First-principles data

| formula | symmetry | functional | remark | magnetic moment [μB per atom] |
|---|---|---|---|---|
| La2PdAg2Bi4 | P4mm | r2SCAN+rVV10 | - | 0.00 |
| GaSiAsO5 | P1 | r2SCAN+rVV10 | - | 0.00 |
| AuInMoS4 | P2 | r2SCAN+rVV10 | - | 0.00 |
| MoAgAsS | P-6m2 | r2SCAN+rVV10 | the magnetic order is undecided | 0.03 |
| FePb2Sb | C2/m | r2SCAN+rVV10 | the magnetic order is undecided | 0.67 |
| WMoS8 | Pc | r2SCAN+D4 | - | 0.00 |
| LaMnFeCrN4 | P2_1/c | r²SCAN | - | 0.00 |
| Ca15CrMn2Bi6N6 | P4/mmm | r2SCAN+rVV10 | - | 0.00 |